1. clean Ru(0001), Cl atom (bonded to 3 Ru of the surface; one of 2 alike) of the adsorbed product of the step MoO2Cl* → MoO2* + Cl* (earlier: MoO2Cl2 dissociates at its bond to Cl), coverage = 0.99/nm2: PBEsol ΔSCF on r2SCAN+rVV10 geometries (remark: its lab check passed, but had no case like this; the product may have lower forms) Cl 2p3/2 core-level binding energy (CLBE, Fermi-level reference, aligned to one measured peak) 198.91 eV
2. bare RuAl(110), Cl atom (bonded to W) of intact adsorbed WOCl4, coverage 1.00 per nm²: r2SCAN ΔSCF on r2SCAN+rVV10 geometries (remark: its lab check passed, but had no case like this; at best metastable, as a reacted form is lower; a charge-transfer final state, so the main line may lie higher) Cl 2p3/2 core-level binding energy (CLBE, Fermi-level reference, aligned to one measured peak) 197.87 eV